Simulation summary

rhombohedral Mg3TiTa3N8 (space group R-3m, no. 166), neutral vacant Ta site (Va_Ta), 30-atom supercell, elemental reference states
functional: HSE06 hybrid DFT
remark: doubtful: it includes the strain energy of another functional's geometry
formation energy: 9.35 eV

orthorhombic Zn2CdTe3(100) surface (space group Cmc21, no. 36), 13.1 Å slab
functional: SG4
remark: doubtful: it includes the strain energy of another functional's geometry
surface energy: 0.24 J/m²